First-principles data

[PET-OMat-S (machine-learned potential)] Pt₄Cu(10-11) surface (space group R-3m), 4.7 Å film: surface energy per unit area = 1.7 J m⁻²
[DFT (PBEsol)] Ca₂Y₂Au₃ (space group R-3m): E_form = -0.7 eV/atom
[HSE06 hybrid DFT] Fe₅Pt₄Pd(110) surface (space group P2/m), 4.6 Å film (remark: doubtful: it includes the strain energy of another functional's geometry): surface energy per unit area = 1.9 J m⁻²
[r2SCAN meta-GGA] YCd₂BiO₆ (space group R3), neutral Cd vacancy (site 1 of 2), 40-atom cell: mean outward displacement of first-shell atoms from the defect site = 0.164 Å, maximum host-atom displacement Δr_max = 0.186 Å
[rVV10] WMoSeTe3 (space group Pmn21): calculated bandgap = 0.7 eV
[r2SCAN meta-GGA] MgSc2ZrO (space group P4/mmm), neutral Sc vacancy, 40-atom cell: mean outward displacement of first-shell atoms from the defect site = 0.105 Å, maximum host-atom displacement Δr_max = 0.105 Å
[DFT (PBEsol)] YScCu (space group P4/nmm), neutral Cu-on-Sc antisite, 24-atom cell, from the pure elements: ΔEf = 0.6 eV
[HSE06+D3(BJ)] Hf₃TaS₂Se₆ (space group P2/m), ultrathin sheet, 1 layer (remark: doubtful: it includes the strain energy of another functional's geometry): E_form = -1.3 eV/atom
[r2SCAN meta-GGA] La₂PtPdAs₂ (space group P-6m2): cell volume per atom = 22 Å3/atom
[DFT-LDA] In3Ga3Al2As8 (space group Cm), Si substituting for Al (site 1 of 2), 1 in 6 (remark: doubtful: it includes the strain energy of another functional's geometry): substitution energy = 1.6 eV
[DFT (PBEsol)] WCr₃(110) surface (space group Fm-3m), 8.2 Å film: density of electronic states g(E) within roughly 0.2 eV on either side of the Fermi level = 1.024 states/eV per atom
[r²SCAN+D3(BJ)] Ta5Nb4 (space group Fmmm): calculated bandgap = 0.0 eV
[DFT-LDA] RbNiC2N2Br (space group I4/mmm), neutral Rb vacancy, 28-atom cell: net μ_spin per cell = 3 Bohr magnetons, maximum spin magnetic moment on a single atom = 1.219 Bohr magnetons
[PET-MAD-S 1.6 (machine-learned potential)] Nb₃AsS₆ (space group P2₁/m): cell volume per atom = 19 Å3/atom
[r2SCAN meta-GGA] TaWMoSi₆ (space group I4mm), neutral Ta on the W site, 36-atom cell, from the pure elements: ΔEf = -0.2 eV
[r²SCAN+rVV10] VMnFeGa(110) surface (space group F-43m), 6.0 Å film (remark: doubtful: it includes the strain energy of another functional's geometry): surface energy per unit area = 2.0 J m⁻²
[PET-OMat-S (machine-learned potential)] Zr₄C₂SbS (space group P-6m2): lowest zone-center optical phonon frequency (negative if imaginary) = 84.20 cm^-1
[HISS+SOC] Pb3O4 (space group P42/mbc): calculated widest gap in the density of states around EF = 2.601 eV, calculated HOMO-LUMO gap = 2.601 eV; vs measured: band gap 2.14 eV (red lead)
[r2SCAN meta-GGA] MnFeAs(110) surface (space group F-43m), 5.7 Å film (remark: doubtful): net magnetic moment μ = 1.8 μB per atom
[r2SCAN meta-GGA] CrMnRu₂ (space group C2/m): density of electronic states g(E) within roughly 0.4 eV on either side of the Fermi level = 0.921 states/eV per atom, spin polarization P close to the Fermi level = 79.96 %, maximum spin magnetic moment on a single atom = 3.368 Bohr magnetons
[HSE06 hybrid DFT] Y₂GeSb(001) surface (space group Cmcm), 4.1 Å film: valence band maximum below the vacuum level = 3.6 eV
[HSE06 hybrid DFT] Sc₂RuSn(110) surface (space group P4/mmm), 4.5 Å film (remark: doubtful: it includes the strain energy of another functional's geometry): surface energy per unit area = 1.4 J m⁻²
[r2SCAN meta-GGA] Y2IrPd3Ga4 (space group P-4m2), Al substituting for Ga (site 2 of 3), 1 in 12: density of electronic states g(E) within roughly 0.4 eV on either side of the Fermi level = 0.518 states/eV per atom
[HISS] KLi₂AgI₄ (space group Aem2): calculated bandgap = 4.4 eV